Calculated properties

## SiHMe3 adsorbed on bare Ru(0001), not dissociated, surface concentration 0.99E14 cm-2
rev-vdW-DF2 results
remark: at best metastable, as a reacted form is lower in r2SCAN+rVV10
shortest adsorbate–surface H–Ru distance: 2.02 Å